Calculations on the Al–vacancy complex (Al_Si–v_Si) in c-elemental silicon (charge -2, spin 1/2, about C2h symmetry, nucleus: Si with 3 Si at 2.35 to 2.41 Å and 1 Al at 2.74 Å, with the most spin, mean of 4 alike) with HSE06 hybrid DFT (remark: the isotropic part lacks core polarization) yield a smallest-magnitude principal value of the ²⁹Si hyperfine tensor of -138 MHz, a ²⁹Si A-tensor principal component of second-largest magnitude of -140 MHz and a ²⁹Si A-tensor eigenvalue of greatest magnitude of -187 MHz.